Computed values

Formula	Symmetry	measured	Method	Remark	Result
AgSrSeF	P4/nmm	-	SevenNet-0 (machine-learned potential)	-	elastic stiffness coefficient c$_{44}$ 19.98 GPa; VRH Poisson's ratio 0.328
Fe$_5$Mn	P$\bar{3}$m1	-	MEAM (force field)	-	elastic stiffness coefficient c$_{44}$ 73.08 GPa; VRH Poisson's ratio 0.279
K2NiF4-type cesium tetrachlorocadmate	-	-	PBE+D3(BJ)	-	elastic stiffness coefficient c$_{44}$ 4.05 GPa; VRH Poisson's ratio 0.337; longitudinal sound velocity v$_l$ (polycrystalline) 3.018 km s⁻¹; speed of sound (shear waves, polycrystal) 1.496 km s⁻¹; θ$_D$^el 154.8 K
In$_2$AlGa$_3$N$_6$	P31m	-	PET-MAD-S 1.6 (machine-learned potential)	-	elastic stiffness coefficient c$_{44}$ 78.62 GPa; VRH Poisson's ratio 0.278; calculated Vickers hardness (empirical relation) 13.63 GPa; longitudinal sound velocity v$_l$ (polycrystalline) 6.942 km s⁻¹; speed of sound (shear waves, polycrystal) 3.850 km s⁻¹; θ$_D$^el 550.3 K
YLuS3	R32	-	MACE-MPA-0 (machine-learned potential)	-	elastic stiffness coefficient c$_{44}$ 33.28 GPa; largest normal-mode wavenumber at the simulation cell's Brillouin-zone center 317.7 cm⁻¹; VRH Poisson's ratio 0.328; longitudinal sound velocity v$_l$ (polycrystalline) 4.664 km s⁻¹; speed of sound (shear waves, polycrystal) 2.360 km s⁻¹; θ$_D$^el 270.7 K
Hf2TaC3	I4/mmm	-	SevenNet-0 (machine-learned potential)	-	elastic stiffness coefficient c$_{44}$ 109.1 GPa
Sb$_2$STe$_2$	R3m	-	SevenNet-0+D3(BJ) (machine-learned potential)	-	elastic stiffness coefficient c$_{44}$ 3.12 GPa; VRH Poisson's ratio 0.419
cadmium germanium nitride	R3m	-	SevenNet-l3i5 (machine-learned potential)	-	elastic stiffness coefficient c$_{44}$ 43.82 GPa; VRH Poisson's ratio 0.340; longitudinal sound velocity v$_l$ (polycrystalline) 5.445 km s⁻¹; speed of sound (shear waves, polycrystal) 2.684 km s⁻¹; θ$_D$^el 372.5 K
InScO$_3$	R32	-	MACE-MPA-0 (machine-learned potential)	-	elastic stiffness coefficient c$_{44}$ 68.09 GPa; VRH Poisson's ratio 0.313; longitudinal sound velocity v$_l$ (polycrystalline) 6.789 km s⁻¹; speed of sound (shear waves, polycrystal) 3.544 km s⁻¹; θ$_D$^el 506.7 K
SnTiCa$_2$O$_6$	P4/mmm	-	MACE-MPA-0 (machine-learned potential)	-	elastic stiffness coefficient c$_{44}$ 82.16 GPa; largest normal-mode wavenumber at the simulation cell's Brillouin-zone center 807.1 cm⁻¹; VRH Poisson's ratio 0.269; longitudinal sound velocity v$_l$ (polycrystalline) 8.034 km s⁻¹; speed of sound (shear waves, polycrystal) 4.514 km s⁻¹; θ$_D$^el 642.9 K
SnSc$_2$PbO$_6$	R3	-	SevenNet-0 (machine-learned potential)	-	elastic stiffness coefficient c$_{44}$ 47.91 GPa; largest normal-mode wavenumber at the simulation cell's Brillouin-zone center 624.5 cm⁻¹; VRH Poisson's ratio 0.327; longitudinal sound velocity v$_l$ (polycrystalline) 5.669 km s⁻¹; speed of sound (shear waves, polycrystal) 2.875 km s⁻¹; θ$_D$^el 403.0 K
RbCs$_5$Cl$_6$	P$\bar{3}$m1	-	MACE-MPA-0 (machine-learned potential)	-	elastic stiffness coefficient c$_{44}$ 8.31 GPa
chalcopyrite copper aluminum diselenide	-	-	r2SCAN meta-GGA	-	elastic stiffness coefficient c$_{44}$ 43.33 GPa; VRH Poisson's ratio 0.309; longitudinal sound velocity v$_l$ (polycrystalline) 4.887 km s⁻¹; speed of sound (shear waves, polycrystal) 2.570 km s⁻¹; θ$_D$^el 307.1 K
Y4As2S3	P-6m2	-	r2SCAN meta-GGA	-	elastic stiffness coefficient c$_{44}$ 27.05 GPa; VRH Poisson's ratio 0.293; longitudinal sound velocity v$_l$ (polycrystalline) 5.126 km s⁻¹; speed of sound (shear waves, polycrystal) 2.775 km s⁻¹; θ$_D$^el 312.8 K
CdYCsN$_2$	P$\bar{4}$m2	-	r2SCAN meta-GGA	-	elastic stiffness coefficient c$_{44}$ 2.19 GPa; VRH Poisson's ratio 0.337
HgCdPCl	R3m	-	PBE+D3(BJ)	doubtful	elastic stiffness coefficient c$_{44}$ 0.83 GPa; VRH Poisson's ratio 0.399
H4Pb2CuO4Br2	P4mm	-	SevenNet-0 (machine-learned potential)	-	elastic stiffness coefficient c$_{44}$ 4.87 GPa; largest normal-mode wavenumber at the simulation cell's Brillouin-zone center 3453 cm⁻¹; VRH Poisson's ratio 0.337; longitudinal sound velocity v$_l$ (polycrystalline) 2.716 km s⁻¹; speed of sound (shear waves, polycrystal) 1.346 km s⁻¹; θ$_D$^el 176.9 K
calcium magnesium metasilicate	R$\bar{3}$	CaMgSi2O6 (C2/c): Debye temperature 662 K (298 K, from elastic constants); CaMgSi2O6 (diopside, C2/c): Poisson's ratio 0.26 (polycrystal, quasi-isotropic average), longitudinal speed of sound 8 km/s (single crystal, average over directions, extrapolated from high pressure to atmospheric, natural crystal, ultrasonic pulse), transverse speed of sound 4390 m/s, or 4.39 km/s (isotropic average, natural mineral)	MACE-MPA-0 (machine-learned potential)	-	elastic stiffness coefficient c$_{44}$ 34.69 GPa; largest normal-mode wavenumber at the simulation cell's Brillouin-zone center 741.4 cm⁻¹; VRH Poisson's ratio 0.256; longitudinal sound velocity v$_l$ (polycrystalline) 8.471 km s⁻¹; speed of sound (shear waves, polycrystal) 4.853 km s⁻¹; θ$_D$^el 710.4 K
CdCs$_2$S$_2$O$_6$	R$\bar{3}$m	-	DFT (PBEsol)	-	elastic stiffness coefficient c$_{44}$ 16.79 GPa; largest normal-mode wavenumber at the simulation cell's Brillouin-zone center 913.5 cm⁻¹; VRH Poisson's ratio 0.273; longitudinal sound velocity v$_l$ (polycrystalline) 3.614 km s⁻¹; speed of sound (shear waves, polycrystal) 2.019 km s⁻¹; θ$_D$^el 258.2 K
Ni2SSe	P-6m2	-	PET-OMat-S (machine-learned potential)	-	elastic stiffness coefficient c$_{44}$ 7.85 GPa; VRH Poisson's ratio 0.434
BiSb$_3$Se$_2$Te$_4$	R3m	-	PET-MAD-S 1.6+D3(BJ) (machine-learned potential)	-	elastic stiffness coefficient c$_{44}$ 21.94 GPa; VRH Poisson's ratio 0.265
Al$_2$NP	R3m	-	DFT (PBE)	-	elastic stiffness coefficient c$_{44}$ 53.06 GPa
Ni$_2$Fe	I4/mmm	-	MEAM (force field)	-	elastic stiffness coefficient c$_{44}$ 82.55 GPa; VRH Poisson's ratio 0.326; longitudinal sound velocity v$_l$ (polycrystalline) 5.662 km s⁻¹; speed of sound (shear waves, polycrystal) 2.877 km s⁻¹; θ$_D$^el 427.3 K
YSc3In3N7	R3m	-	PET-OMat-S (machine-learned potential)	-	elastic stiffness coefficient c$_{44}$ 86.19 GPa; VRH Poisson's ratio 0.254